## Y2LaN3 in P-3m1, #164
MS2 results
reciprocal of the direction-averaged inverse hole effective mass: 0.448 m_e

## VTaTiSi6 in P2, #3, -2% equibiaxial strain in (001)
r²SCAN results
density of states within about 0.2 eV of the Fermi energy: 0.257 states/eV per atom
strain-induced change in total energy: 16.62 meV atom⁻¹
mean in-plane normal stress in the tension-positive convention: -9.997 GPa

## Cu2CoTi in P4mm, #99, at a pressure of 1.5 GPa
GGA-PBEsol results
DOS(E_F): 0.468 states/eV per atom

## Sn3Zr3N8 in R-3m, #166
GGA-PBEsol results
heat of formation: -0.70 eV/atom

## rock-salt gallium(III) nitride in Fm-3m, #225
DFT-LDA results
calculated E_g^dir: 2.400 eV
experiment: GaN (P63mc): band gap = 3.39 eV (bulk)

## Ni2CoMn in Pmmm, #47, uniaxially strained by -1% along [001]
GGA-PBEsol results
density of states within about 0.4 eV of the Fermi energy: 1.278 states/eV per atom
highest spin magnetic moment among all atomic sites: 2.699 μ_B
strain-induced change in total energy: 1.022 meV atom⁻¹
longitudinal stress in uniaxial tension (+) or compression (−): -3.040 GPa

## PbGe2Se3 in P-3m1, on the lattice of PbSn2Se3
GGA-PBE results
lowest optical phonon frequency at Γ (imaginary shown as negative): -114.6 1/cm

## ZrMoN2 in P-3m1
GGA-PBE results
density of states within about 0.2 eV of the Fermi energy: 0.323 states/eV per atom

## ordered Si0.5Ge0.4Sn0.1 in R3m, #160, -0.8% equibiaxial strain in (0001)
GGA-PBE results
(0001) out-of-plane strain: 0.338 %

## Hg3Au in Pm-3n, #223
r²SCAN results
mean atomic volume: 22.1 Å^3/atom

## In2GaAlSb4 in Pmm2, -1.5% uniaxial strain along [010]
r²SCAN results
maximum distance from Al to its first-shell neighbors: 2.691 Å
⟨ε_⊥⟩: 0.379 %

## ThPd2Si2 in I4/mmm, +2.4% biaxial strain in the (001) plane, other dimensions held
r²SCAN results
lowest optical phonon frequency at Γ (imaginary shown as negative): 78.68 1/cm